DFT results

- 4H-SiC (P63mc), Ca on Si's site, 4H polytype, charge -1, spin 1/2, on the quasi-cubic site of Si, about Cs symmetry, nucleus: C with 3 Si at 1.84 to 1.86 Å and 1 Ca at 2.23 Å, with the most spin: r2SCAN on HSE06 geometries (remark: in a test radical the isotropic part was over 25% off the all-electron value) isotropic HFCC for ¹³C 106 MHz, ¹³C anisotropic hyperfine parameter b (A∥ = a + 2b) 57.6 MHz
- C (Fd-3m), Au on C's site, charge +2, spin 1/2, about C3v symmetry, nucleus: C with 4 C at 1.50 to 1.56 Å and 1 Au at 2.54 Å, 1.5 Å from the atom with the most spin, mean of 3 alike: DFT-HSE06 isotropic HFCC for ¹³C -18.9 MHz, ¹³C anisotropic hyperfine parameter b (A∥ = a + 2b) 1.65 MHz, Voronoi spin population of the atom 0.002 electrons, local s-channel spin population (PAW-sphere projection) -0.003 electrons, spin-up minus spin-down p occupation in the atom's PAW sphere -0.007 electrons